Simulation summary

Calculations on trigonal EuGeN<sub>2</sub> (space group #156) with PET-OMat-S (machine-learned potential) yield a lowest q = 0 optical phonon frequency ν<sub>opt</sub> (minus sign if imaginary) of 93.79 1/cm. With DFT-r2SCAN, we obtain for nickeline (nickel arsenide) (space group #194) a lowest q = 0 optical phonon frequency ν<sub>opt</sub> (minus sign if imaginary) of 116.8 1/cm.